Calculated properties

Cd2TeSe (Cm) by GGA-PBEsol -> mean distance from Se to its 4 nearest neighbours 2.665 Å, mean distance from Te to its 4 nearest neighbours 2.789 Å